{"compound": "clean m-HfO₂(001)", "system": "F atom (in BF2; bonded to B) of reacted BF3 (split into BF2 (on Hf and O) and F (on Hf)), adsorbed at a surface density of 0.95 × 10¹⁴ per cm²", "method": "r2SCAN ΔSCF on r2SCAN+rVV10 geometries", "remark": "its lab check passed, but had no case like this; the surface is metastable, as it has a lower form; other products may be lower", "F 1s binding energy (referenced to the vacuum level of the adsorbate-free surface, calibrated to one measured line) [eV]": 691.26}